First-principles data

With r²SCAN, we obtain for Ba2NiHg (R3m) (remark: without LO-TO splitting) a top zone-centre optical mode of 130 cm-1.

With PET-OMAD-S (machine-learned potential), we obtain for the Pt-Au compound PtAu₄ (I4/m) ((100) in-plane biaxial strain of +1.5%) (remark: without LO-TO splitting) a top zone-centre optical mode of 141 cm-1.

Calculations on alpha-TiAu (+1.6% axial strain in the [001] direction) with r²SCAN (remark: without LO-TO splitting) yield a top zone-centre optical mode of 285 cm-1.

Calculations on the Sr-Ag-Ga compound SrAg₂Ga (R3̄m) (+1.6% axial strain in the [11̄00] direction) with r²SCAN (remark: without LO-TO splitting) yield a top zone-centre optical mode of 168 cm-1.